Simulation summary

According to r2SCAN+rVV10, Ba1 Se8 Ti4 (R-3m) has a nearest neighbours (Ti–Se) of 2.55 Å and a nearest neighbours (Ba–Se) of 3.19 Å.
At the r²SCAN level, Y3Pt12Sn (P4/mmm) shows a nearest neighbours (Pt–Pt) of 2.83 Å, a nearest neighbours (Pt–Sn) of 2.83 Å and a nearest neighbours (Y–Pt) of 2.88 Å.
At the r²SCAN level, Cu7 O20 S2 Te2 (P-1) shows a nearest neighbours (S–O) of 1.45 Å, a nearest neighbours (Cu–O) of 1.77 Å and a nearest neighbours (Te–O) of 1.90 Å.
At the r²SCAN level, Mn1 Ru2 Zr3 (P4/mmm) shows a nearest neighbours (Zr–Ru) of 2.82 Å and a nearest neighbours (Zr–Mn) of 2.86 Å.
At the r²SCAN level, Al7 Ru5 Zr6 (P6$_3$/mcm) shows a nearest neighbours (Ru–Al) of 2.57 Å and a nearest neighbours (Zr–Ru) of 2.86 Å.
At the r²SCAN level, Cu2 Pt3 (R-3m) shows a nearest neighbours (Pt–Cu) of 2.63 Å.
At the r²SCAN level, Hf1 Sc4 (Cmmm) shows a nearest neighbours (Sc–Sc) of 2.93 Å and a nearest neighbours (Sc–Hf) of 3.03 Å.
At the r2SCAN+rVV10 level, C$_{26}$H$_{14}$F$_4$I$_2$N$_6$ (P-1) shows a nearest neighbours (C–H) of 1.08 Å, a nearest neighbours (N–N) of 1.31 Å, a nearest neighbours (C–F) of 1.34 Å, a nearest neighbours (C–N) of 1.34 Å, a nearest neighbours (C–C) of 1.36 Å and a nearest neighbours (C–I) of 2.09 Å.
At the r²SCAN level, P1 Sc8 Se3 Te4 (R-3m) shows a nearest neighbours (Sc–P) of 2.57 Å, a nearest neighbours (Sc–Se) of 2.70 Å and a nearest neighbours (Sc–Te) of 2.96 Å.
At the r2SCAN+rVV10 level, HfZrS4 (C2/m) shows a nearest neighbours (Hf–S) of 2.54 Å and a nearest neighbours (Zr–S) of 2.56 Å.
At the r2SCAN+rVV10 level, Ra1 Se6 Sr5 (C2/m) shows a nearest neighbours (Sr–Se) of 3.06 Å and a nearest neighbours (Ra–Se) of 3.28 Å.
At the r2SCAN+rVV10 level, C$_{14}$H$_{13}$N$_3$O$_3$ (Cc) shows a nearest neighbours (H–O) of 1.01 Å, a nearest neighbours (H–N) of 1.03 Å, a nearest neighbours (C–H) of 1.08 Å, a nearest neighbours (C–O) of 1.24 Å, a nearest neighbours (C–N) of 1.29 Å and a nearest neighbours (C–C) of 1.38 Å.